## adsorbed AlH2Cl on the Al-terminated γ-TiAl(110) surface
r2SCAN+rVV10//rev-vdW-DF2 results
remark: the same calculation in rev-vdW-DF2 missed its lab check on binding energies; a bond is so stretched that an adsorbate may be little more than its pieces; the slab's lower magnetic state isn't used
Gibbs free energy change on adsorption (harmonic) at 200 °C and 10 Pa: -1.07 eV
Gibbs free energy change on adsorption (harmonic) at 300 °C and 10 Pa: -0.81 eV
Gibbs free energy change on adsorption (harmonic) at 400 °C and 10 Pa: -0.56 eV